First-principles data

r2SCAN predicts that 3C-SiC (F-43m) with Al on 1.56% of the Si sites (7.6×10²⁰ cm⁻³) (periodic array of neutral dopants, at the undoped r2SCAN lattice, site symmetry -43m) (remark: not checked against measurements) has an average distance from Al to its nearest neighbors of 1.974 Å, an off-site displacement of the aluminum atom of 0.00 Å and an avg. NN bond length of the replaced host atom (undoped) of 1.887 Å.

r2SCAN gives Si3Ge (P-4m2) with Al on 3.12% of the Ge sites (3.8×10²⁰ cm⁻³) (ordered alloy, periodic array of neutral dopants, at the undoped r2SCAN lattice, site symmetry -42m) (remark: not checked against measurements) an average distance from Al to its nearest neighbors of 2.414 Å, an off-site displacement of the aluminum atom of 0.00 Å and an avg. NN bond length of the replaced host atom (undoped) of 2.396 Å.

r2SCAN predicts that 3.0×10²¹ cm⁻³ Al-doped SiC (polytype 4H, P63mc, Si-site dopant fraction 6.25%) (periodic array of neutral dopants, site beside 4 C (hexagonal), at the undoped r2SCAN lattice, site symmetry 3m) (remark: not checked against measurements; another form is close in energy, and other methods may prefer it) has an average distance from Al to its nearest neighbors of 1.966 Å, a shortest distance from Al to an atom in its first coordination shell of 1.958 Å, a maximum nearest-neighbour distance of Al of 1.968 Å, an off-site displacement of the aluminum atom of 0.02 Å, an avg. NN bond length of the replaced host atom (undoped) of 1.888 Å and a direction-averaged linear strain of the lattice at zero stress of 0.346 %.

r2SCAN predicts that 1.0×10²¹ cm⁻³ Al-doped SiC (polytype 4H, P63mc, Si-site dopant fraction 2.08%) (periodic array of neutral dopants, site beside 4 C (hexagonal), at the undoped r2SCAN lattice, site symmetry 3m) (remark: not checked against measurements; another form is close in energy, and other methods may prefer it) has an average distance from Al to its nearest neighbors of 1.975 Å, a shortest distance from Al to an atom in its first coordination shell of 1.974 Å, a maximum nearest-neighbour distance of Al of 1.978 Å, an off-site displacement of the aluminum atom of 0.00 Å, an avg. NN bond length of the replaced host atom (undoped) of 1.888 Å and a direction-averaged linear strain of the lattice at zero stress of 0.118 %.